Simulation summary

Y3ZrIr8 [Cm], neutral Ir vacancy (site 2 of 4), 36-atom cell by hybrid DFT (HSE06) (remark: doubtful: the average over energy may be far from the value at the Fermi level itself, and can even change the other way) -> electronic DOS in a window of about ±0.4 eV centered on the Fermi energy 0.545 states/eV per atom
ScIn4GaN6 [No. 8], S on the N site (site 5 of 6), sublattice concentration 1/18 by DFT (r2SCAN) -> unit cell dimension a 12.78 Å, cell length b 3.528 Å, unit-cell edge length c 8.328 Å, mean dopant–neighbour distance over the 4 closest atoms 2.478 Å, lattice volume change on a per-atom basis 3.473 %
Cs2AgPbCl6 [Fm-3m] by rev-vdW-DF2 -> calculated band gap 0.00 eV
gadolinium vanadate [No. 141], P on the O site, sublattice concentration 1/24 by B3LYP (remark: doubtful) -> calculated largest spacing between adjacent energy levels near the Fermi level 1.808 eV
Sc3Sn3Si2 [P-62m] by DFT (r2SCAN) -> volume per atom 21.1 Å3/atom
Mg4La2PtCu [No. 38], Zn on the Cu site, sublattice concentration 1/4 by DFT (r2SCAN) -> unit cell dimension a 8.177 Å, cell length b 4.458 Å, unit-cell edge length c 10.35 Å, mean dopant–neighbour distance over the 9 closest atoms 2.945 Å, lattice volume change on a per-atom basis 0.606 %
NiCu(001) surface [No. 141], 15.7 Å thin film by DFT (PBEsol) -> E_surf 2.31 J/m^2
In3Zn2Ga10P15 [No. 1], distant pair by r2SCAN+D3(BJ) (remark: doubtful) -> binding energy E_b of the defect pair (negative for attraction) 0.028 eV
Ag8Sn(001) surface [No. 139], 8.1 Å thin film by HISS (remark: doubtful) -> electronic DOS in a window of about ±0.2 eV centered on the Fermi energy 0.176 states/eV per atom
Ti2Bi(100) surface [No. 139], 10.2 Å thin film by hybrid DFT (HSE06) -> work function φ 3.98 eV
AuCuIn4(101) surface [No. 123], 3.7 Å thin film by hybrid DFT (HSE06) (remark: doubtful: it includes the strain energy of another functional's geometry) -> E_surf 0.59 J/m^2
SrMg2Rh [No. 160] by DFT (PBEsol) -> elastic Debye temperature θ_D 234.4 K
ZrPd3(100) surface [No. 139], 7.9 Å thin film by DFT-LDA -> calculated band gap 0.00 eV
titanium trialuminide [No. 166], neutral Al on the Ti site, periodic cell with 36 atoms by hybrid DFT (HSE06) -> electronic DOS in a window of about ±0.4 eV centered on the Fermi energy 0.335 states/eV per atom
BaSr4Ca8 [No. 12] by r2SCAN-L (remark: doubtful: it includes the strain energy of another functional's geometry) -> heat of formation 0.03 eV per atom
Sc2Zr2Ag [No. 139] by DFT (PBEsol) -> minimum optical phonon frequency ω_min at the Γ point (imaginary modes negative) 79.92 1/cm
RuSeTe(010) surface [No. 14], 12.3 Å thin film by hybrid DFT (HSE06) -> mean NN distance 2.500 Å, film thickness (nucleus to nucleus) 10.92 Å, closest atom–atom distance 2.372 Å
Hf4Cu11Ni [No. 8] by DFT (r2SCAN) -> electronic DOS in a window of about ±0.4 eV centered on the Fermi energy 0.453 states/eV per atom, HfNi3–HfCu3 mixing energy (Pmmn endmembers as reference) -0.595 meV atom⁻¹
TiVFeCo(110) surface [No. 216], 8.2 Å thin film by DFT (PBEsol) -> work function φ 4.40 eV
InBiO2 [P63/mmc], (10-10) surface, 14.5 Å film by hybrid DFT (HSE06) -> calculated band gap 0.00 eV
HfCuSn [No. 157] by SOGGA -> electronic DOS in a window of about ±0.4 eV centered on the Fermi energy 0.460 states/eV per atom
Z-phase NbCrN, vanadium on the Nb site, dopant: V, 12.5% by OFR2 -> electronic DOS in a window of about ±0.4 eV centered on the Fermi energy 0.410 states/eV per atom
Cu2HgSnSe2Te2 [No. 5], S on the Se site, sublattice concentration 1/8 by DFT (r2SCAN) -> unit cell dimension a 13.28 Å, cell length b 6.045 Å, unit-cell edge length c 6.036 Å, mean dopant–neighbour distance over the 4 closest atoms 2.429 Å, lattice volume change on a per-atom basis -0.886 %
SnGe2SiO8 [No. 10] by TASK -> calculated largest spacing between adjacent energy levels near the Fermi level 3.566 eV, calculated electronic gap between occupied and empty levels 3.566 eV
Co3Ni3Si4 [Pmm2] by DFT-LDA -> electronic DOS in a window of about ±0.4 eV centered on the Fermi energy 0.775 states/eV per atom, spin polarisation in the vicinity of the Fermi level -11.94 %, maximum spin magnetic moment on a single atom 0.431 Bohr magnetons
PtAu [No. 129], neutral Pt on the Au site, periodic cell with 36 atoms by hybrid DFT (HSE06) -> electronic DOS in a window of about ±0.4 eV centered on the Fermi energy 0.590 states/eV per atom
K2LiGaF6 [No. 225], Zn on the Ga site, sublattice concentration 1/4 by DFT (PBEsol) -> cell spin magnetic moment 1 Bohr magnetons, maximum spin magnetic moment on a single atom 0.247 Bohr magnetons
Ti2Ir2In [No. 127], neutral In on the Ir site, supercell size: 40 atoms, reference: pure elements by optB88-vdW (remark: doubtful: it includes the strain energy of another functional's geometry) -> defect formation enthalpy ΔH_f 1.82 eV
Hf3Co4Ge2Si2 [No. 12], Y on the Hf site (6-fold site), sublattice concentration 1/9 by DFT (PBEsol) -> energy of substitution -0.17 eV
ordered Hf2.5Ti2.5Ge3 [No. 38], neutral vacant Hf site (next to 5 Ge, 5 Hf and 5 Ti), periodic cell with 32 atoms by rev-vdW-DF2 -> electronic DOS in a window of about ±0.4 eV centered on the Fermi energy 0.621 states/eV per atom
HfSnS4 [No. 12] by DSH -> calculated largest spacing between adjacent energy levels near the Fermi level 1.304 eV, calculated electronic gap between occupied and empty levels 1.304 eV
Fe7Ni2(0001) surface [No. 164], 21.9 Å thin film by DFT (r2SCAN) -> total magnetic moment per atom 2.40 μB/atom